At the r2SCAN level, Ge substituting for Sb (site 2 of 3) in Ga6P2AsSb3 (space group P3m1) (1 in 9) (remark: doubtful) shows a substitutional energy of 0.25 eV.

At the SevenNet-l3i5 (machine-learned potential) level, fluorine at the oxygen position (F_O) (site 1 of 11) in Magnéli phase Ti6O11 (space group P-1) (1/22 substitution) shows a substitutional energy of 0.21 eV.

At the r2SCAN level, tin at the indium position (Sn_In) in NaCl-type indium monotelluride (1/16 substitution) shows a substitutional energy of 0.38 eV.

At the MACE-MPA-0 (machine-learned potential) level, bromine at the sulfur position (Br_S) in Sc4NS (space group C2/m) (1/6 substitution) shows a substitutional energy of 2.50 eV.

At the HSE06 level, Ir substituting for Rh in a sheet of RhSbS3 (1 in 8) (remark: doubtful: it includes the strain energy of another functional's geometry) shows a substitutional energy of 0.43 eV.

At the LDA level, Se substituting for Sb (site 6 of 6) in InAl5Sb6 (space group Pm) (1 in 12) shows a substitutional energy of 0.05 eV.

At the r2SCAN level, Nb substituting for Ti (next to 6 N) in TiMoCN (space group P-3m1) (1 in 8) shows a substitutional energy of 1.22 eV.

According to PBEsol, Si substituting for N in InGaNSb (space group Pmn21) (1 in 8) has a substitutional energy of 0.15 eV.

At the r2SCAN+rVV10 level, manganese at the titanium position (Mn_Ti) in beta-aluminum titanate (1/6 substitution) shows a substitutional energy of 4.31 eV.

According to PET-MAD-S 1.6 (machine-learned potential), Sn substituting for Au in CuAuO2 (space group I4122) (1 in 8) has a substitutional energy of -2.33 eV.

At the PET-OMat-S (machine-learned potential) level, nickel at the cobalt position (Ni_Co) (next to 7 Si and 1 V) in VCo2Si3 (vanadium cobalt silicide) (space group R3m) (1/8 substitution) shows a substitutional energy of -0.01 eV.

At the OFR2 level, Lu substituting for La (next to 10 Mg and 3 Pd) in Mg4La2PtPd (space group Amm2) (1 in 6) (remark: doubtful: it includes the strain energy of another functional's geometry) shows a substitutional energy of 0.30 eV.